{"compound": "(0 1 0)-oriented CoFe3Ni6 surface", "space_group": "P21/m", "system": "t_film = 6.0 Å", "method": "DFT (r2SCAN)", "surface energy σ [J/m2]": 2.19}
{"compound": "(10-10)-oriented AsHfPd surface", "space_group": "P-62m", "system": "t_film = 23.0 Å", "method": "DFT (r2SCAN)", "surface energy σ [J/m2]": 1.56}
{"compound": "(0 0 1)-oriented lead(II) oxide surface", "space_group": "P212121", "system": "t_film = 13.0 Å", "method": "DFT (r2SCAN)", "surface energy σ [J/m2]": 0.29}
{"compound": "LiBi", "space_group": "P4/mmm", "system": "(110) surface, 7.1 Å film", "method": "optB86b-vdW", "remark": "doubtful: it includes the strain energy of another functional's geometry", "surface energy σ [J/m2]": 0.53}
{"compound": "In2PAs", "space_group": "Pmn21", "system": "(100) surface, 6.3 Å film", "method": "r²SCAN+SOC", "remark": "doubtful: it includes the strain energy of another functional's geometry", "surface energy σ [J/m2]": 0.70}
{"compound": "(10-10)-oriented PtSc6Te2 surface", "space_group": "P-62m", "system": "t_film = 13.4 Å", "method": "DFT (r2SCAN)", "surface energy σ [J/m2]": 0.84}
{"compound": "(11-20)-oriented ordered Ca2NCl0.5I0.5 surface", "space_group": "R-3m", "system": "t_film = 7.4 Å", "method": "DFT (r2SCAN)", "surface energy σ [J/m2]": 0.78}
{"compound": "(11-20)-oriented Ag2Cu7 surface", "space_group": "P-31m", "system": "t_film = 6.8 Å", "method": "hybrid DFT (HSE06)", "remark": "doubtful: it includes the strain energy of another functional's geometry", "surface energy σ [J/m2]": 1.20}
{"compound": "(1 0 0)-oriented calcium orthostannate surface", "space_group": "Pbam", "system": "t_film = 8.6 Å", "method": "hybrid DFT (HSE06)", "surface energy σ [J/m2]": 1.68}
{"compound": "(1 1 0)-oriented AsCCr3 surface", "space_group": "Cmcm", "system": "t_film = 8.4 Å", "method": "SevenNet-0 (machine-learned potential)", "remark": "not the ground state", "surface energy σ [J/m2]": 1.76}
{"compound": "(10-11)-oriented CHf2N4 surface", "space_group": "P-3m1", "system": "t_film = 14.2 Å", "method": "vdW-DF-C09", "surface energy σ [J/m2]": 1.25}
{"compound": "K2CdGeSe4", "space_group": "I-4", "system": "(100) surface, 7.5 Å film", "method": "DFT-PBEsol", "surface energy σ [J/m2]": 0.22}
{"compound": "(11-20)-oriented Co2La6Rh surface", "space_group": "P-31m", "system": "t_film = 3.5 Å", "method": "DFT-PBEsol", "surface energy σ [J/m2]": 0.96}
{"compound": "(11-20)-oriented GaSiSr surface", "space_group": "P-6m2", "system": "t_film = 10.4 Å", "method": "DFT (r2SCAN)", "surface energy σ [J/m2]": 0.87}
{"compound": "Ca2MgS3", "space_group": "P-3m1", "system": "(10-10) surface, 10.1 Å film", "method": "DFT (LDA)", "remark": "doubtful: it includes the strain energy of another functional's geometry", "surface energy σ [J/m2]": 1.32}
{"compound": "RuPtO4", "space_group": "P21/c", "system": "(010) surface, 6.7 Å film", "method": "MACE-MPA-0 (machine-learned potential)", "surface energy σ [J/m2]": 1.22}
{"compound": "(1 0 0)-oriented AlCu4Ti2W surface", "space_group": "P21/m", "system": "t_film = 11.6 Å", "method": "r²SCAN+SOC", "remark": "doubtful: it includes the strain energy of another functional's geometry", "surface energy σ [J/m2]": 2.28}
{"compound": "(0 1 0)-oriented Ba5In2Zn surface", "space_group": "Pbam", "system": "t_film = 21.2 Å", "method": "SOGGA", "remark": "doubtful: it includes the strain energy of another functional's geometry", "surface energy σ [J/m2]": 0.39}
{"compound": "KRhF6", "space_group": "R-3", "system": "(11-20) surface, 7.5 Å film", "method": "HSE12s", "remark": "doubtful: it includes the strain energy of another functional's geometry", "surface energy σ [J/m2]": 0.04}
{"compound": "(10-10)-oriented Al3IrTa2 surface", "space_group": "P63/mmc", "system": "t_film = 4.4 Å", "method": "r²SCAN+D3(BJ)-ATM+SOC", "remark": "doubtful: it includes the strain energy of another functional's geometry", "surface energy σ [J/m2]": 2.45}
{"compound": "(1 0 0)-oriented AgRh2Zr2 surface", "space_group": "P4/mbm", "system": "t_film = 11.2 Å", "method": "WC", "remark": "doubtful: it includes the strain energy of another functional's geometry", "surface energy σ [J/m2]": 2.09}
{"compound": "(1 0 0)-oriented AuPtW surface", "space_group": "P4/nmm", "system": "t_film = 4.2 Å", "method": "PET-OMat-S (machine-learned potential)", "surface energy σ [J/m2]": 1.99}
{"compound": "LaAuO", "space_group": "R-3m", "system": "(11-20) surface, 10.1 Å film", "method": "hybrid DFT (HSE06)", "surface energy σ [J/m2]": 0.63}
{"compound": "(0 1 0)-oriented Ba2O2S2Si surface", "space_group": "P21/m", "system": "t_film = 9.1 Å", "method": "MS-PBEl", "remark": "doubtful: it includes the strain energy of another functional's geometry", "surface energy σ [J/m2]": 0.40}
{"compound": "(1 0 0)-oriented Ge2Nb2Ni surface", "space_group": "C2/m", "system": "t_film = 17.1 Å", "method": "PET-OMat-S (machine-learned potential)", "surface energy σ [J/m2]": 1.63}
{"compound": "ScHfGe4", "space_group": "Amm2", "system": "(010) surface, 3.8 Å film", "method": "r²SCAN+SOC", "remark": "doubtful: it includes the strain energy of another functional's geometry", "surface energy σ [J/m2]": 1.39}
{"compound": "(1 0 0)-oriented cobalt digermanide surface", "space_group": "C2/m", "system": "t_film = 10.8 Å", "method": "DFT-PBEsol", "surface energy σ [J/m2]": 1.25}
{"compound": "(0 1 0)-oriented CdCsLiO2 surface", "space_group": "P-1", "system": "t_film = 5.6 Å", "method": "r²SCAN+D4", "remark": "doubtful: it includes the strain energy of another functional's geometry", "surface energy σ [J/m2]": 0.63}
{"compound": "(1 0 1)-oriented Ge2Ti2V surface", "space_group": "P4/mbm", "system": "t_film = 10.8 Å", "method": "DFT-PBEsol", "surface energy σ [J/m2]": 2.31}
{"compound": "(1 1 0)-oriented half-Heusler BiPdYb surface", "system": "t_film = 4.7 Å", "method": "BLYP", "remark": "doubtful: it includes the strain energy of another functional's geometry", "surface energy σ [J/m2]": 0.43}
{"compound": "alpha-cristobalite SiO2", "space_group": "P41212", "system": "(101) surface, 12.3 Å film", "method": "DFT-PBEsol", "surface energy σ [J/m2]": 0.56, "expt.": "SiO2 (amorphous): mean surface energy 0.26 J/m² (siloxane (Si-O-Si) surface)"}
{"compound": "SrBiO2Cl", "space_group": "P21/m", "system": "(010) surface, 8.4 Å film", "method": "DFT (LDA)", "remark": "doubtful: it includes the strain energy of another functional's geometry", "surface energy σ [J/m2]": 0.60}